Nb5Au2 [I4/mmm], neutral V(Au), periodic cell with 35 atoms by DFT-r2SCAN -> mean outward shift of the defect site's first shell of neighbours -0.060 Å, largest shift of a host atom 0.123 Å
PtPdS4 [C2/m] by DFT (LDA) (remark: doubtful) -> mean electron effective mass 0.50 electron masses
ordered RuGe0.2Si0.8 [P4/mmm] by N12 (remark: doubtful: it includes the strain energy of another functional's geometry) -> formation energy -0.75 eV per atom
rhombohedral BiAlO3, Au(Al), sublattice concentration 1/8 by vdW-DF -> net spin moment of the cell 2 μB, largest spin moment on one atom 0.846 μB
Cu3Nb2O8 [P-1], F(O) (site 4 of 4), sublattice concentration 1/16 by DFT-PBEsol (remark: not the ground state) -> density of states within about 0.4 eV of the Fermi level 0.275 states/eV per atom, spin polarisation near the Fermi level -47.27 %, net spin moment of the cell 4.986 μB, largest spin moment on one atom 0.581 μB
CoCu2 [P-6m2], (11-20) surface, 3.7 Å film by DFT-r2SCAN -> surface energy 2.04 J/m²
(010) Nb11Mo surface [Cmmm], film 13.8 angstroms in thickness by BEEF-vdW -> work function 4.68 eV
Mg2SiO4 (magnesium orthosilicate) [Cmc2_1], Sb(Si), sublattice concentration 1/6 by DFT-r2SCAN -> net spin moment of the cell 1 μB, largest spin moment on one atom 0.153 μB
Sc2Pd4Zn3 [C2/m] by vdW-DF2 -> density of states within about 0.4 eV of the Fermi level 0.382 states/eV per atom
VMo2S4 [P-1], Cr(Mo), sublattice concentration 1/8 by PBEsol+DMFT (remark: doubtful: the cells may differ in a second way, such as a distortion that only some of them made, so their differences needn't come from the stated change) -> largest lasting moment of a d shell in the paramagnet 2.079 μB, largest instantaneous moment of a d shell 2.529 μB
Ti3GaC [R-3m], Ge(Ga), sublattice concentration 1/7 by DFT-r2SCAN -> density of states within about 0.4 eV of the Fermi level 0.666 states/eV per atom
(10-10) Ti2NbRu6Al3 surface [P-3m1], film 11.1 angstroms in thickness by optB86b-vdW -> density of states within about 0.2 eV of the Fermi level 0.471 states/eV per atom
(010) Fe2Pt2Pd5 surface [C2/m], film 3.8 angstroms in thickness by DFT-HSE06 -> density of states within about 0.2 eV of the Fermi level 0.364 states/eV per atom, spin polarisation near the Fermi level -9.34 %
InGa2As2Sb [Cm] by r²SCAN+D4 -> formation energy -0.33 eV per atom
Ti5VRh6 [Immm] by PET-OMat-S (machine-learned potential) -> volume 14.8 Å³ per atom
HfNi2Si2 [I4/mmm], K(Hf), sublattice concentration 1/5 by r²SCAN+rVV10+SOC (remark: doubtful: it includes the strain energy of another functional's geometry) -> substitution energy 4.13 eV
Pd9CuBi2 [P4/mmm], In(Pd) (site 4 of 4), sublattice concentration 1/18 by DFT-HSE06 -> density of states within about 0.4 eV of the Fermi level 0.247 states/eV per atom
Y2PtCu4Ga3 [P-4m2], neutral Ga(Y), supercell size: 30 atoms, reference: pure elements by optB88-vdW (remark: doubtful: it includes the strain energy of another functional's geometry) -> formation energy 2.75 eV
Pt6PdAl [P4/mmm], neutral V(Al), periodic cell with 32 atoms by MS-B86bl -> density of states within about 0.4 eV of the Fermi level 0.966 states/eV per atom
RhNiZn2 [Fm-3m], neutral V(Rh), periodic cell with 32 atoms by OFR2 -> density of states within about 0.4 eV of the Fermi level 0.396 states/eV per atom
WReSSe3 [Pmn2_1], nanosheet, layer number N = 1 by HSE06+D3(BJ) -> calculated band gap 0.00 eV
NbCoGe [F-43m] by PBEsol+DMFT -> calculated band gap 1.03 eV
Fr4ZnP2 [R-3m], neutral P(Zn), periodic cell with 28 atoms by DFT-r2SCAN -> mean outward shift of the defect site's first shell of neighbours 0.023 Å, largest shift of a host atom 0.064 Å
ordered Ga2S1.5Te1.5 [Cm], nanosheet, layer number N = 1 by DFT (LDA) (remark: doubtful) -> work function 4.97 eV